First-principles data

ZrTi<sub>3</sub>B<sub>2</sub> (space group P1, #1), P1 site ordering, fraction of unlike pairs = 41%
functional: PET-OMat-S (machine-learned potential)
formation energy: -0.48 eV/atom

KBi<sub>2</sub>NbO<sub>6</sub> (space group R3, #146)
functional: LDA
formation energy: -2.09 eV/atom

AlYAg<sub>2</sub> (space group Fm-3m, #225)
functional: WC
formation energy: -0.38 eV/atom

TaNbSn<sub>2</sub>Se<sub>6</sub>Te<sub>2</sub> (space group P3m1, #156)
functional: PET-OMAD-S (machine-learned potential)
remark: doubtful: it includes the strain energy of another functional's geometry
formation energy: -0.45 eV/atom

CrSn (space group P2<sub>1</sub>3, #198)
functional: PBEsol
remark: not the ground state
formation energy: 0.34 eV/atom

TaCo5Al4 (space group P4/mmm)
functional: OFR2
remark: doubtful: it includes the strain energy of another functional's geometry
formation energy: -0.52 eV/atom

Co<sub>4</sub>Ni<sub>3</sub>Pd (space group P-6m2, #187)
functional: LDA
remark: doubtful: it includes the strain energy of another functional's geometry
formation energy: 0.06 eV/atom

WTiTe<sub>4</sub> (space group Cm, #8)
functional: LDA
remark: doubtful: it includes the strain energy of another functional's geometry
formation energy: -0.28 eV/atom